{"compound": "ScBiSb2Se2Te4", "system": "two-dimensional crystal", "method": "MACE-MPA-0 (machine-learned potential)", "alloy formation energy referenced to the corresponding BiSbSeTe2 and ScSbSeTe2 sheets [meV atom⁻¹]": 9.058}